Compound	Case	Functional	Remark	Intensity-weighted mean harmonic frequency [cm^-1]
aminated monoclinic HfO₂(001) bearing 3.8 μ-NH₂ and 3.8 μ-OH per nm²	band of the wag of NH2 bonded to two Hf (2 modes per cell) at the reacting site after the step N-H* + HfCl4 → N-HfCl3* + HCl, lateral cell size 1.1 nm²	PBEsol	such values missed their lab check in r2SCAN+rVV10; the product may have lower forms	770